Simulation summary

Ba₂CaS₃ [No. 71], fixed Ba₂SrS₃ cell
functional: SOGGA11
calculated band gap: 2.96 eV

CGe₅Si₂ [No. 35]
functional: AM05
calculated band gap: 0.00 eV

Ag₂PbS₄Zn [No. 82]
functional: LDA+U
calculated band gap: 0.00 eV

Mo2S2SeTe [Cm], +2% biaxial strain in the (100) plane
functional: HSE06+D3(BJ)
calculated band gap: 0.82 eV

InSn [No. 123]
functional: TPSS
calculated band gap: 0.00 eV
measured: InSn (phase not stated): band gap = 0 eV (a metal, no gap)

BaTiS3 [R-3c]
functional: HSE06
calculated band gap: 0.71 eV
measured: BaTiS3 (hexagonal, P63cm): band gap = 0.3 eV (approximate value)

GaLiO₄Zn₂ [No. 121]
functional: evGW0@PBEsol
calculated band gap: 3.98 eV

Mg2AlSi [Amm2], on the lattice of Mg2GaSi
functional: LDA
calculated band gap: 0.00 eV